We ran r2SCAN+U on orthorhombic NiPdPt2O6 [#55] and found that its maximum local magnetic moment is 1.73 Bohr magnetons, its spontaneous magnetization is 0.00 T and its energy of the lowest non-ferromagnetic order relative to the ferromagnetic state is -3.5 meV per magnetic atom.
We ran r2SCAN+U on tetragonal Ba5La2Cr2O11 [#139] and found that its maximum local magnetic moment is 2.35 Bohr magnetons, its spontaneous magnetization is 0.00 T and its energy of the lowest non-ferromagnetic order relative to the ferromagnetic state is -82 meV per magnetic atom.
When monoclinic Li2WCl6 [#12] is calculated with r2SCAN+rVV10 (remark: the magnetic order is undecided), the maximum local magnetic moment is 1.11 Bohr magnetons, the spontaneous magnetization is 0.00 T and the energy of the lowest non-ferromagnetic order relative to the ferromagnetic state is -1 meV per magnetic atom.
We ran r2SCAN meta-GGA on NpAuHg [P63/mmc] and found that its maximum local magnetic moment is 3.90 Bohr magnetons, its spontaneous magnetization is 0.00 T, its magnitude of the spin polarization at the Fermi level is 0.0 % and its energy of the lowest non-ferromagnetic order relative to the ferromagnetic state is -109 meV per magnetic atom.